Computed values

[TPSS] Nb (niobium metal) (Im-3m): bulk modulus = 179 GPa; vs measured: bulk modulus 170 GPa (polycrystal, 293 K)
[PBE] GeO8Si2Sn (Pmmm): electron effective mass m* = 0.30 m₀
[PBEsol] GeSiSn2 (P-4m2): lowest optical-branch frequency at the BZ center (negative for an imaginary mode) = 58.93 cm⁻¹
[PBE] Te (P3121): bulk modulus = 47 GPa; vs measured: bulk modulus 23.3 GPa (298 K)
[WC] cubic barium tin oxide (Pm-3m), (111) biaxial strain, ε = -1.5%: computed min. direct gap = 1.393 eV; vs measured: unstrained BaSnO3 (Pm-3m): smallest direct gap 3.5 eV (single crystal, onset of direct absorption, approximate, ellipsometry)
[PBE] Mg3O4Zn (C2/m), [100]–[010] shear strain: +6.75% (remark: doubtful): directional harmonic mean hole mass ⟨1/mh*⟩⁻¹ = 1.254 m₀
[PBEsol] Mg2STe3Zn2 (Pmm2): formation energy from the elements = -0.7 eV/atom
[LDA] LaCu2In (Fm-3m) (remark: without LO-TO splitting): highest phonon wavenumber at q = 0 (without LO–TO splitting) = 158 cm⁻¹